{"formula": "Hf4FeCuP2", "sg": "Pm, No. 6", "case": "under uniaxial strain of +3% in the [001] direction", "xc": "AM05", "density of states within about 0.2 eV of the Fermi level [states/eV per atom]": 0.617}